Computed values

## YScInN3 (#156), (0001) in-plane biaxial strain of +1.5%
PBE results
strain perpendicular to the (0001) plane: -0.775 %

## TiPdGe (P-62m), -1.5% biaxial strain in the (0001) plane
PBE results
strain perpendicular to the (0001) plane: 1.938 %

## HfAsI (#156), (0001) in-plane biaxial strain of -1%
PBE+D3(BJ) results
strain perpendicular to the (0001) plane: 0.365 %

## NdNiPdAl3 (#194), (0001) in-plane biaxial strain of -1%
PBEsol results
strain perpendicular to the (0001) plane: 0.635 %

## CaMg2Sb2 (#164), (0001) in-plane biaxial strain of +1.5%
PBEsol results
strain perpendicular to the (0001) plane: -1.005 %

## Mg3Ag4In (#166), (0001) in-plane biaxial strain of +0.5%
r2SCAN results
strain perpendicular to the (0001) plane: -0.226 %

## Ni2AgIn (#187), (0001) in-plane biaxial strain of +3%
PBEsol results
strain perpendicular to the (0001) plane: -2.238 %

## ordered AlP0.5As0.5 (#160), (0001) in-plane biaxial strain of +1%
PBEsol results
strain perpendicular to the (0001) plane: -0.541 %

## Nb2Ti3W3N8 (P3m1), +3% biaxial strain in the (0001) plane
r2SCAN results
strain perpendicular to the (0001) plane: -1.136 %

## AsMn2SbO6 (#160), (0001) in-plane biaxial strain of +1.5%
PBE results
strain perpendicular to the (0001) plane: -1.096 %

## ordered In0.5GaAl0.5Se3 (#146), (0001) in-plane biaxial strain of +2.4%
PBEsol results
strain perpendicular to the (0001) plane: -1.851 %

## WC-type NbN, (0001) in-plane biaxial strain of -1%
PBEsol results
strain perpendicular to the (0001) plane: 0.379 %